Simulation summary

Q: What does BEEF-vdW give for orthorhombic Fe-Co-In compound Fe5Co6In [Immm] (biaxial ε_∥ = -0.8%, (001) plane)?
A: The density of states N(E) averaged over approximately E_F ± 0.4 eV is 0.785 states/eV per atom, the spin polarisation in the vicinity of the Fermi level is -59.85 % and the largest on-site spin moment is 2.767 μ_B.

Q: What does HSE12s give for trigonal Co-Pt-Cu compound Co3Pt4Cu5 [P3m1] (remark: doubtful: the cell isn't fully relaxed)?
A: The density of states N(E) averaged over approximately E_F ± 0.4 eV is 0.378 states/eV per atom, the spin polarisation in the vicinity of the Fermi level is -24.24 % and the largest on-site spin moment is 2.420 μ_B.

Q: What does r²SCAN+D3(BJ) give for trigonal tin platinum selenide (Sn3Pt2Se10) [P-3m1] (biaxial ε_∥ = +2%, (0001) plane)?
A: The density of states N(E) averaged over approximately E_F ± 0.4 eV is 0.128 states/eV per atom, the strain-induced change in total energy is 8.548 meV per atom and the mean in-plane stress σ_∥ (positive = tensile) is 2.804 GPa.

Q: What does SCAN give for LiTaO2 [P3m1] (P3m1 order with 25% unlike pairs)?
A: The density of states N(E) averaged over approximately E_F ± 0.4 eV is 0.281 states/eV per atom.

Task: estimate the DFT-PBEsol result for trigonal calcium europium aluminum germanide (CaEu2Al6Ge6) [P-31m].
Answer: density of states N(E) averaged over approximately E_F ± 0.4 eV 1.062 states/eV per atom, spin polarisation in the vicinity of the Fermi level 87.12 % and largest on-site spin moment 6.511 μ_B

Q: What does WC give for cubic V-Pd compound VPd3 [Pm-3m] (FM configuration)?
A: The density of states N(E) averaged over approximately E_F ± 0.4 eV is 1.000 states/eV per atom, the spin polarisation in the vicinity of the Fermi level is 75.56 % and the largest on-site spin moment is 1.300 μ_B.

Q: What does r²SCAN+rVV10+SOC give for ZrC12 [Fm-3m] (on the lattice of ZrB12)?
A: The density of states N(E) averaged over approximately E_F ± 0.4 eV is 0.478 states/eV per atom.

Q: What does r²SCAN+D3(BJ)-ATM give for HfZrPt12In2 [I4/mmm] (+4.5% biaxial strain in the (110) plane)?
A: The density of states N(E) averaged over approximately E_F ± 0.4 eV is 0.444 states/eV per atom, the strain-induced change in total energy is 45.40 meV per atom and the mean in-plane stress σ_∥ (positive = tensile) is 9.383 GPa.

Task: estimate the optPBE-vdW result for cubic cobalt nickel sulfide (CoNi5S8) [F-43m] (under uniaxial strain of +0.8% in the [110] direction).
Answer: density of states N(E) averaged over approximately E_F ± 0.4 eV 0.596 states/eV per atom

Task: estimate the TASK result for tetragonal V-Cr-Ir compound V2CrIr9 [P4/mmm].
Answer: density of states N(E) averaged over approximately E_F ± 0.4 eV 0.667 states/eV per atom, spin polarisation in the vicinity of the Fermi level 31.23 % and largest on-site spin moment 3.109 μ_B

Q: What does DFT-PBEsol give for monoclinic Lu6P2SbAs3 [Cm]?
A: The density of states N(E) averaged over approximately E_F ± 0.4 eV is 0.162 states/eV per atom.

Task: estimate the DFT-PBEsol result for hexagonal Nb3GeO6 [P6322].
Answer: density of states N(E) averaged over approximately E_F ± 0.4 eV 0.431 states/eV per atom

Q: What does DFT-PBEsol give for tetragonal Tl2SbBi [P-4m2]?
A: The density of states N(E) averaged over approximately E_F ± 0.4 eV is 0.210 states/eV per atom.

Q: What does AM05 give for cubic rhodium nickel platinum germanide (Rh4Ni3PtGe4) [P-43m] (at a pressure of 3 GPa)?
A: The density of states N(E) averaged over approximately E_F ± 0.4 eV is 0.466 states/eV per atom.

Q: What does DFT-PBEsol give for Ag8In2SnPbSb4 [Cmmm] (remark: doubtful)?
A: The density of states N(E) averaged over approximately E_F ± 0.4 eV is 0.344 states/eV per atom.

Task: estimate the optB88-vdW result for Ta7Pd6 [R-3m].
Answer: density of states N(E) averaged over approximately E_F ± 0.4 eV 0.896 states/eV per atom

Q: What does DFT-r2SCAN give for tetragonal Pt4Ni3PdAu4Ga4 [I4mm]?
A: The density of states N(E) averaged over approximately E_F ± 0.4 eV is 0.336 states/eV per atom.

Task: estimate the DFT-r2SCAN result for cubic Cu-Al compound Cu4Al [P213] (biaxial ε_∥ = +1%, (110) plane) (remark: doubtful).
Answer: density of states N(E) averaged over approximately E_F ± 0.4 eV 0.288 states/eV per atom

Q: What does MS-B86bl give for orthorhombic aluminum iridium chromium oxide (Al2IrCrO8) [Cmmm]?
A: The density of states N(E) averaged over approximately E_F ± 0.4 eV is 0.375 states/eV per atom, the spin polarisation in the vicinity of the Fermi level is 21.04 % and the largest on-site spin moment is 1.904 μ_B.

Task: estimate the DFT-PBEsol result for Co2Ni3Pt5Cu6 [P1] (P1 order with 41% unlike pairs).
Answer: density of states N(E) averaged over approximately E_F ± 0.4 eV 1.039 states/eV per atom, spin polarisation in the vicinity of the Fermi level -34.64 %, largest on-site spin moment 1.753 μ_B and energy per atom referenced to the P1-ordered phase with 59% unlike pairs 29.38 meV per atom

Q: What does DFT-PBEsol give for monoclinic zirconium hafnium vanadium nitride (Zr4HfVN6) [C2/m]?
A: The density of states N(E) averaged over approximately E_F ± 0.4 eV is 0.374 states/eV per atom, the Hill-averaged shear modulus G_H is 89.22 GPa, the E_VRH is 226.1 GPa, the Poisson's ratio (Voigt–Reuss–Hill average) is 0.267, the longitudinal wave velocity of the polycrystalline aggregate is 6.137 km s⁻¹ and the aggregate shear-wave velocity V_S is 3.459 km s⁻¹.

Q: What does DFT-r2SCAN give for tetragonal Ti-Fe-Co compound Ti4FeCo3 [P4/mmm]?
A: The density of states N(E) averaged over approximately E_F ± 0.4 eV is 0.581 states/eV per atom, the spin polarisation in the vicinity of the Fermi level is 61.36 % and the largest on-site spin moment is 1.300 μ_B.

Q: What does TM give for orthorhombic copper germanide (Cu2Ge) [Pnma]?
A: The density of states N(E) averaged over approximately E_F ± 0.4 eV is 0.309 states/eV per atom.

Task: estimate the vdW-DF-cx result for orthorhombic La-Ag-Al compound La2Ag3Al [Fmmm].
Answer: density of states N(E) averaged over approximately E_F ± 0.4 eV 0.824 states/eV per atom